{"compound": "Cu dopant at the coincidence-site-lattice interface between Mo(110) and two stacked graphene sheets", "system": "one solute atom in 1.12 nm², cells matched 16:22 at the surfaces, in-plane twist 6.2°, graphene strains -0.1% and -2.6%", "method": "rev-vdW-DF2", "remark": "not checked against measurements; an idealized interface, with no sites tried inside the graphene", "segregation energy from a substitutional site in bulk Mo (negative if bound) (most stable site) [eV]": -0.93}
{"compound": "Ga solute at the Σ13 (510)/[001] symmetrical tilt grain boundary of bcc Mo", "system": "1 solute atom per 0.76 nm²", "method": "r2SCAN", "remark": "this method missed its lab check", "segregation energy from a substitutional site in bulk Mo (negative if bound) (most stable site) [eV]": -0.67}